Simulation summary

We ran ωB97X-D3(BJ) on gaseous NMe2Pr (name: N,N-dimethylpropylamine) and found that its lowest sum of Hirshfeld atomic charges over one CH3 group is 0.00 e, its highest Hirshfeld charge on any CH3 group is 0.05 e, its lowest sum of Hirshfeld atomic charges over one CH2 group is 0.00 e, its highest Hirshfeld charge on any CH2 group is 0.04 e and its Hirshfeld atomic charge of N is -0.16 e. When gaseous acnac⁻ (singlet, anion of: the neutral radical of the 4-methylamino-3-penten-2-onato ligand) is calculated with ωB97X-D3(BJ), the lowest sum of Hirshfeld atomic charges over one CH3 group is -0.06 e, the highest Hirshfeld charge on any CH3 group is -0.03 e, the Hirshfeld atomic charge of N is -0.32 e, the lowest Hirshfeld charge q(C) among C atoms with no bonded H neighbors is 0.00 e, the most positive Hirshfeld partial charge on any carbon atom not bound to hydrogen is 0.03 e and the net Hirshfeld charge on the CH fragment is -0.20 e. When gaseous HMe-amd⁺ (doublet, cation of: N,N'-dimethylacetamidine) is calculated with ωB97X-D3(BJ), the lowest sum of Hirshfeld atomic charges over one CH3 group is 0.20 e, the highest Hirshfeld charge on any CH3 group is 0.26 e, the Hirshfeld net atomic charge of the N with no bonded H neighbors is -0.04 e, the Hirshfeld net atomic charge of the C with no bonded H neighbors is 0.18 e, the net Hirshfeld charge on the NH fragment is 0.16 e and the lowest Hirshfeld group spin population ρs(CH3) is 0.03. When gaseous acnac (name: the neutral radical of the 4-methylamino-3-penten-2-onato ligand) is calculated with ωB97X-D3(BJ), the lowest sum of Hirshfeld atomic charges over one CH3 group is 0.04 e, the highest Hirshfeld charge on any CH3 group is 0.09 e, the Hirshfeld atomic charge of N is -0.18 e, the lowest Hirshfeld charge q(C) among C atoms with no bonded H neighbors is 0.06 e, the most positive Hirshfeld partial charge on any carbon atom not bound to hydrogen is 0.13 e and the net Hirshfeld charge on the CH fragment is 0.05 e. When gaseous tBuOH⁺ (doublet, cation of: tert-butanol) is calculated with ωB97X-D3(BJ), the lowest sum of Hirshfeld atomic charges over one CH3 group is 0.17 e, the highest Hirshfeld charge on any CH3 group is 0.32 e, the Hirshfeld net atomic charge of the C with no bonded H neighbors is 0.14 e, the net Hirshfeld charge on the OH fragment is 0.20 e, the lowest Hirshfeld group spin population ρs(CH3) is 0.06 and the highest Hirshfeld spin population on one CH3 group is 0.41. When gaseous tBuCOOH⁺ (doublet, cation of: pivalic acid) is calculated with ωB97X-D3(BJ), the lowest sum of Hirshfeld atomic charges over one CH3 group is 0.12 e, the highest Hirshfeld charge on any CH3 group is 0.16 e, the lowest Hirshfeld charge q(C) among C atoms with no bonded H neighbors is 0.06 e, the most positive Hirshfeld partial charge on any carbon atom not bound to hydrogen is 0.31 e, the net Hirshfeld charge on the OH fragment is 0.20 e and the Hirshfeld net atomic charge of the O with no bonded H neighbors is 0.00 e. We ran ωB97X-D3(BJ) on gaseous CH3CHFCH3⁺ (doublet, cation of: 2-fluoropropane) and found that its lowest sum of Hirshfeld atomic charges over one CH3 group is 0.24 e, its highest Hirshfeld charge on any CH3 group is 0.41 e, its net Hirshfeld charge on the CH fragment is 0.30 e, its Hirshfeld atomic charge of F is 0.05 e, its lowest Hirshfeld group spin population ρs(CH3) is 0.11 and its highest Hirshfeld spin population on one CH3 group is 0.47. We ran ωB97X-D3(BJ) on gaseous Htriaz⁻ (doublet, anion of: 1,3-diisopropyltriazene) (remark: more diffuse functions might bind the anion more; the ion is at best metastable) and found that its lowest sum of Hirshfeld atomic charges over one CH3 group is -0.08 e, its highest Hirshfeld charge on any CH3 group is -0.05 e, its lowest sum of Hirshfeld atomic charges over one CH group is -0.06 e, its highest Hirshfeld charge on any CH group is -0.03 e, its lowest Hirshfeld charge q(N) among N atoms with no bonded H neighbors is -0.30 e and its most positive Hirshfeld partial charge on any nitrogen atom not bound to hydrogen is -0.23 e. When gaseous NsBu2⁻ (singlet, anion of: di-sec-butylaminyl radical) is calculated with ωB97X-D3(BJ), the lowest sum of Hirshfeld atomic charges over one CH3 group is -0.10 e, the highest Hirshfeld charge on any CH3 group is -0.07 e, the partial charge per CH2 group (Hirshfeld) is -0.07 e, the partial charge per CH group (Hirshfeld) is -0.06 e and the Hirshfeld atomic charge of N is -0.40 e.